Formula; Space group; Case; Method; Remark; Result; measured
Sn3GeO8; Immm; Bi substituting for Sn (site 2 of 2), 1 in 6; DFT-LDA; -; "unit-cell parameter a 6.321 Å; lattice parameter b 6.626 Å; lattice parameter c 6.652 Å; mean dopant–neighbour distance over the 6 closest atoms 2.153 Å; ΔV_atom/V_atom 3.290 %"; -
GeSi₂N₄; Pm; O(N) (site 6 of 8), 1 of 16 replaced; DFT (PBE); -; "unit-cell parameter a 7.800 Å; lattice parameter b 2.979 Å; lattice parameter c 7.942 Å; mean dopant–neighbour distance over the 3 closest atoms 1.888 Å; ΔV_atom/V_atom 0.704 %"; -
Ta₅NbN₆; Pm; -; r2SCAN meta-GGA; -; "unit-cell parameter a 5.208 Å; lattice parameter b 2.908 Å; lattice parameter c 9.020 Å"; -
orthorhombic zirconium ruthenium phosphide; -; S(P), 1 of 8 replaced; DFT (PBEsol); -; "unit-cell parameter a 6.408 Å; lattice parameter b 3.839 Å; lattice parameter c 7.279 Å; mean dopant–neighbour distance over the 9 closest atoms 2.591 Å; ΔV_atom/V_atom -0.306 %"; -
In₃P₂Sb; P3m1; +2% in-plane biaxial strain, (0001)-oriented (pseudocubic {111}); DFT (PBEsol); -; "unit-cell parameter a 4.378 Å; lattice parameter c 10.48 Å"; -
ordered Hf₀.₂₅Zr₀.₇₅O₂; Amm2; -; DFT (PBEsol); -; "unit-cell parameter a 3.578 Å; lattice parameter b 7.154 Å; lattice parameter c 10.33 Å"; -
MnPS₃ (manganese thiophosphate); C2/m; vanadium substitutional on Mn, 1 of 6 replaced; rev-vdW-DF2; -; "unit-cell parameter a 5.959 Å; lattice parameter b 10.34 Å; lattice parameter c 6.689 Å; mean dopant–neighbour distance over the 6 closest atoms 2.498 Å; ΔV_atom/V_atom -1.265 %"; -
trigonal LaSc₃B₄O₁₂; -; -; DFT (PBEsol); -; "unit-cell parameter a 9.822 Å; lattice parameter c 7.922 Å"; -
kesterite-type copper zinc silicon selenide; -; -; DFT (PBEsol); -; "unit-cell parameter a 5.527 Å; lattice parameter c 10.90 Å"; -
Mg3Zn2CdO6; P31m; Ga substituting for Zn, 1 in 6; r2SCAN meta-GGA; -; "unit-cell parameter a 5.755 Å; lattice parameter c 5.247 Å; mean dopant–neighbour distance over the 4 closest atoms 1.866 Å; ΔV_atom/V_atom 0.518 %"; -
ordered Hg₀.₄Zn₀.₆S; R3m; -; DFT (PBEsol); -; "unit-cell parameter a 3.909 Å; lattice parameter c 48.77 Å; D_calc 5.848 g/cm3; mean distance to the closest neighbouring atom 2.372 Å; smallest interatomic separation 2.302 Å"; -
InGa₂N₃; P6₃mc; -; DFT (PBEsol); -; "unit-cell parameter a 3.294 Å; lattice parameter c 16.22 Å"; -
Mn₂TiSnO₆; R3; -; DFT (PBE); -; "unit-cell parameter a 5.285 Å; lattice parameter c 14.47 Å"; -
monoclinic hafnium dioxide; -; Nb(Hf), x_Nb = 25%; DFT (PBE); -; "unit-cell parameter a 5.121 Å; lattice parameter b 5.166 Å; lattice parameter c 5.328 Å; mean dopant–neighbour distance over the 7 closest atoms 2.136 Å; ΔV_atom/V_atom -0.974 %"; -
LuRuB₄; Pbam; C(B) (site 1 of 4), x_C = 3.12%; r2SCAN meta-GGA; -; "unit-cell parameter a 5.880 Å; lattice parameter b 11.35 Å; lattice parameter c 3.508 Å; mean dopant–neighbour distance over the 3 closest atoms 1.739 Å; ΔV_atom/V_atom -0.397 %"; -
HfZrCN; R3m; -; DFT (PBEsol); -; "unit-cell parameter a 3.242 Å; lattice parameter c 15.90 Å; D_calc 10.18 g/cm3; mean distance to the closest neighbouring atom 2.283 Å; smallest interatomic separation 2.273 Å"; -
ordered Sn₀.₅Ge₀.₅O₂; Pmn2₁; -; DFT (PBE); -; "unit-cell parameter a 3.093 Å; lattice parameter b 9.343 Å; lattice parameter c 4.633 Å; D_calc 6.335 g/cm3; mean distance to the closest neighbouring atom 1.963 Å; smallest interatomic separation 1.911 Å"; -
SrCl2; Pnnm; -; DFT (PBEsol); -; "unit-cell parameter a 6.604 Å; lattice parameter b 6.654 Å; lattice parameter c 4.446 Å; D_calc 2.695 g/cm3; mean distance to the closest neighbouring atom 2.872 Å; smallest interatomic separation 2.872 Å"; SrCl2 (Fm-3m): density 3.1 g/cm³
Ni₂B (dinickel boride); I4/mcm; S(B), x_S = 25%; DFT (PBEsol); -; "unit-cell parameter a 4.980 Å; lattice parameter c 4.396 Å; mean dopant–neighbour distance over the 10 closest atoms 2.207 Å; ΔV_atom/V_atom 7.032 %"; -
ordered W₀.₅Mo₀.₅STe; P-6m2; P(S), 1 of 8 replaced; rVV10; -; "unit-cell parameter a 3.389 Å; lattice parameter c 13.31 Å; mean dopant–neighbour distance over the 3 closest atoms 2.486 Å; ΔV_atom/V_atom -0.688 %"; -
TaNbN; P31m; B substituting for N (site 2 of 2), 1 in 9; r2SCAN meta-GGA; -; "unit-cell parameter a 5.326 Å; lattice parameter c 4.965 Å; mean dopant–neighbour distance over the 6 closest atoms 2.198 Å; ΔV_atom/V_atom 1.142 %"; -
α-elemental iron; -; -; DFT (PBE); -; unit-cell parameter a 2.834 Å; a = 2.93 Å (bcc, highest-temperature allotrope)
ordered CdS₀.₅Te₀.₂₅Se₀.₂₅; I-42m; P(Te), 1 of 4 replaced; DFT (PBEsol); -; "unit-cell parameter a 5.983 Å; lattice parameter c 12.17 Å; mean dopant–neighbour distance over the 4 closest atoms 2.495 Å; ΔV_atom/V_atom -2.102 %"; -
α-calcium metal; -; -; DFT (PBE); -; "unit-cell parameter a 5.527 Å; D_calc 1.577 g/cm3; mean distance to the closest neighbouring atom 3.908 Å; mean interatomic distance between calcium and its 12 nearest neighbouring atoms 3.908 Å"; a = 5.56 Å (fcc, X-ray diffraction), density 1.55 g/cm³ (fc cubic, 293 K)
LaAg2Mg; Fm-3m; -; r2SCAN meta-GGA; -; "unit-cell parameter a 7.235 Å; D_calc 6.646 g/cm3; mean distance to the closest neighbouring atom 3.133 Å; mean interatomic distance between magnesium and its 8 nearest neighbouring atoms 3.133 Å"; -
ZnCdO2; P-4m2; Mg substituting for Cd, 1 in 8; DFT (PBEsol); -; "unit-cell parameter a 3.357 Å; lattice parameter c 4.834 Å; mean dopant–neighbour distance over the 4 closest atoms 1.983 Å; ΔV_atom/V_atom -1.964 %"; -
Ba₂LaTaO₆; R-3; N(O), x_N = 16.7%; DFT (PBE); -; "unit-cell parameter a 6.198 Å; lattice parameter c 15.08 Å; d_avg (doped site to nearest atom) 2.065 Å; ΔV_atom/V_atom 1.815 %"; -
Ti2N2O; Cmc21; -; DFT (PBE); -; "unit-cell parameter a 10.09 Å; lattice parameter b 6.053 Å; lattice parameter c 5.465 Å; D_calc 2.780 g/cm3; mean distance to the closest neighbouring atom 1.859 Å; mean interatomic distance between oxygen and its 2 nearest neighbouring atoms 1.825 Å"; -
B₆P (boron subphosphide); R-3m; Se(P), 1 of 4 replaced; r2SCAN meta-GGA; -; "unit-cell parameter a 6.008 Å; lattice parameter c 12.00 Å; mean dopant–neighbour distance over the 3 closest atoms 1.966 Å; ΔV_atom/V_atom 2.510 %"; -
CrF₃ (chromic fluoride); R-3c; -; DFT (PBE); -; "unit-cell parameter a 5.066 Å; lattice parameter c 13.34 Å"; a = 4.98, c = 13.22 Å (trigonal)
MnFe; P4/mmm; -; DFT (PBEsol); doubtful; "unit-cell parameter a 2.425 Å; lattice parameter c 3.429 Å; D_calc 9.125 g/cm3; mean distance to the closest neighbouring atom 2.425 Å; smallest interatomic separation 2.425 Å"; -
Mo₃VS₆Te₂; P3m1; -; PBE+D3(BJ); -; "unit-cell parameter a 3.230 Å; lattice parameter c 24.81 Å"; -